{"formula": "Mn", "sg": "P63/mmc", "case": "at 15 GPa", "xc": "TASK", "density of states within about 0.2 eV of the Fermi energy [states/eV per atom]": 1.151}
{"formula": "Ti4MoGeSi2", "sg": "Imm2, no. 44", "case": "+1.2% biaxial strain in the (001) plane", "xc": "LDA", "density of states within about 0.2 eV of the Fermi energy [states/eV per atom]": 0.635}
{"formula": "Ba2IrO4", "sg": "I4/mmm, no. 139", "case": "+2% biaxial strain in the (001) plane", "xc": "LDA", "density of states within about 0.2 eV of the Fermi energy [states/eV per atom]": 0.613}
{"formula": "CdRhSi2", "sg": "P4/nmm", "xc": "LDA", "density of states within about 0.2 eV of the Fermi energy [states/eV per atom]": 0.300}
{"formula": "IrSn4", "sg": "Ccce, no. 68", "case": "-2% uniaxial strain along [001]", "xc": "OFR2", "remark": "doubtful", "density of states within about 0.2 eV of the Fermi energy [states/eV per atom]": 0.380}
{"formula": "TaMoSi3C5", "sg": "R3m, no. 160", "xc": "r²SCAN", "density of states within about 0.2 eV of the Fermi energy [states/eV per atom]": 0.348}
{"formula": "ScGaSi2", "sg": "P-3m1", "xc": "HSE", "density of states within about 0.2 eV of the Fermi energy [states/eV per atom]": 0.256}
{"formula": "Ta7W", "sg": "R-3m, no. 166", "xc": "revTPSS", "density of states within about 0.2 eV of the Fermi energy [states/eV per atom]": 1.162}